DFT results

## Bi(C2H8N2)(OH)(H2O)4²⁺ (aq), distorted pentagonal bipyramidal, singlet, ligand bound by 2 amine N; ligand, in any protonation state: ethylenediamine
ωB97M-V/SMD//B3LYP-D4 with no outer waters results
intrinsic atomic orbital charge on Bi: 1.67 e
intrinsic atomic orbital charge on the ethylenediamine ligand: 0.56 e
mean intrinsic atomic orbital charge per water ligand: 0.09 e
intrinsic atomic orbital charge on the hydroxide ligand: -0.57 e
intrinsic atomic orbital charge on the most positive H: 0.427 e